Calculated properties

At the HSE06 level, WSe3 (P4/ncc) ((001) biaxial strain, ε = -3%) shows a calculated minimum direct band gap of 0.652 eV. According to PBE, SrSi2-type BaSi2 has an energy per atom referenced to the Pnma structure of 13.28 meV atom⁻¹. According to PET-OMat-S (machine-learned potential), CrFeO3 (R32) has a G_VRH of 93.79 GPa, a Young's modulus (Voigt–Reuss–Hill average) of 242.2 GPa, a C11 of 324.2 GPa, a C12 of 142.8 GPa, a C13 of 130.0 GPa and a C33 of 288.9 GPa. At the SevenNet-l3i5 (machine-learned potential) level, AgAsO3 (R3m) (remark: without LO-TO splitting) shows a highest optical phonon frequency at Γ of 839 cm⁻¹. At the PBEsol level, InAlNAs (R3m) (cell parameters taken from InGaNAs) shows a mean distance to the closest neighbouring atom of 2.102 angstrom and an average distance from the Al site to its first coordination shell of 1.876 angstrom. According to WC, BiSbAs2O10 (P-1) ((100) biaxial strain, ε = -2%) (remark: doubtful) has a hole effective mass mh* harmonically averaged over directions of 3.405 mₑ. At the PET-MAD-S 1.6 (machine-learned potential) level, Na2Hf3Cl8 (R3m) shows a G_VRH of 17.67 GPa, a Young's modulus (Voigt–Reuss–Hill average) of 45.47 GPa, a C11 of 79.44 GPa, a C12 of 24.52 GPa, a C13 of 16.87 GPa and a C33 of 52.54 GPa. According to WC, NbMn2Al (Fm-3m) (antiferromagnetic order between adjacent (110) planes) has a DOS near EF (about ±0.4 eV) of 0.958 states/eV per atom and a maximum site-projected spin moment of 1.173 μB. According to PET-OMat-S (machine-learned potential), NbFeSb half-Heusler (sheared by +6.75% between the [001] and [110] axes) has a lowest zone-center optical phonon frequency (negative if imaginary) of 198.7 cm⁻¹. According to PBEsol, TiP2S6 (Fdd2) has a heat of formation of -0.61 eV atom⁻¹. According to PBEsol+SOC, B2 TiRu (Pm-3m) (at 2 GPa) has a DOS near EF (about ±0.2 eV) of 0.260 states/eV per atom and an average band velocity magnitude at EF of 6.945 10⁵ m/s. According to PET-MAD-S 1.6 (machine-learned potential), KScHf2O6 (Amm2) (P = 5 GPa) has an average volume per atom of 13.3 Å3/atom.